DFT results

compound & system & method & remark & result \\
\hline
bare Ta(110) surface & inhibitor layer of aniline (bound by aniline → C6H6N* + ½ H2), cell footprint 1.23 nm² & RPBE//r2SCAN+rVV10 & r2SCAN+rVV10 missed its lab check on layers' densities and losses & reaction energy per added molecule (from 0 to 0.8 per nm²) -1.72 eV \\
bare cubic TaN(100), distorted & inhibitor layer of bis(dimethylamino)dimethylsilane (bound by SiMe2(NMe2)2 → SiC4H12N* + C2H6N*), 1.54 nm² cell & optB88-vdW//r2SCAN+rVV10 & r2SCAN+rVV10 missed its lab check on layers' densities and losses; its electronic state is in doubt & reaction energy per added molecule (from 0 to 0.6 per nm²) -2.48 eV \\
disordered RuO$_2$/Ru(0001) with 3.8 OH nm⁻², a stand-in for ruthenium's native oxide & inhibitor layer of pyridine (bound by pyridine → pyridine*), cell footprint 1.57 nm² & r2SCAN+rVV10 & this method missed its lab check on layers' densities and losses; one patch of a glass that a learned potential made & reaction energy per added molecule (from 0 to 0.6 per nm²) -1.69 eV \\
bare TiN(100) & inhibitor layer of p-toluidine (bound by toluidine → C7H8N* + ½ H2), 1.78 nm² cell & r2SCAN+rVV10 & this method missed its lab check on layers' densities and losses & reaction energy per added molecule (from 0 to 0.6 per nm²) -1.39 eV \\
OH-covered m-HfO$_2$($\bar{1}$11) (terminal hydroxyls: 2.3 nm⁻², bridging hydroxyls: 2.3 nm⁻²) & inhibitor layer of butanethiol (bound by BuSH + OH* → C4H9S* + H2O), cell footprint 1.31 nm² & r2SCAN+rVV10 & this method missed its lab check on layers' densities and losses & reaction energy per added molecule (from 0 to 0.8 per nm²) -0.35 eV \\
bare Rh(111) surface & inhibitor layer of (dimethylamino)trimethylsilane (bound by SiMe3(NMe2) → SiC5H14N* + ½ H2), cell footprint 0.99 nm² & optB88-vdW//r2SCAN+rVV10 & r2SCAN+rVV10 missed its lab check on layers' densities and losses; its electronic state is in doubt & reaction energy per added molecule (from 0 to 1 per nm²) -1.05 eV \\
bare W(110) surface & inhibitor layer of 1,2-ethanedithiol (bound by ethanedithiol → C2H5S2* + ½ H2), cell footprint 1.48 nm² & RPBE//r2SCAN+rVV10 & r2SCAN+rVV10 missed its lab check on layers' densities and losses & reaction energy per added molecule (from 0 to 0.7 per nm²) -2.27 eV \\
bare Mo(110) surface & inhibitor layer of benzenethiol (bound by PhSH → C6H5S* + ½ H2), cell footprint 1.54 nm² & RPBE//r2SCAN+rVV10 & r2SCAN+rVV10 missed its lab check on layers' densities and losses & reaction energy per added molecule (from 0 to 0.7 per nm²) -2.66 eV \\
amorphous MoO3 with 4.1 OH per nm² (a model of molybdenum's native oxide) & inhibitor layer of bis(dimethylamino)dimethylsilane (bound by SiMe2(NMe2)2 + H* → SiC4H12N* + C2H7N), 1.46 nm² cell & r2SCAN+rVV10 & this method missed its lab check on layers' densities and losses; one patch of a glass that a learned potential made; this layer may not form & reaction energy per added molecule (from 0 to 0.7 per nm²) -1.38 eV \\
GaN(0001) with 3/4 ML OH and 1/4 ML H$_2$O on the top-layer Ga atoms & inhibitor layer of aniline (bound by aniline + OH* → C6H6N* + H2O), cell footprint 1.05 nm² & rev-vdW-DF2//r2SCAN+rVV10 & r2SCAN+rVV10 missed its lab check on layers' densities and losses; sensitive to the site; some protons have moved; the slab has a lower form; this layer may not form & reaction energy per added molecule (from 0 to 1 per nm²) 0.11 eV \\
1 ML H(fcc)/Ru(0001) & inhibitor layer of butanethiol (bound by BuSH → C4H9S* + ½ H2), cell footprint 1.57 nm² & optB88-vdW//r2SCAN+rVV10 & r2SCAN+rVV10 missed its lab check on layers' densities and losses; this layer may not form & reaction energy per added molecule (from 0 to 0.6 per nm²) -0.48 eV \\
bare Cu(111) surface & inhibitor layer of diethyl disulfide (bound by Et2S2 → 2 C2H5S*), cell footprint 1.48 nm² & r2SCAN+rVV10 & this method missed its lab check on layers' densities and losses & reaction energy per added molecule (from 0 to 0.7 per nm²) -2.93 eV \\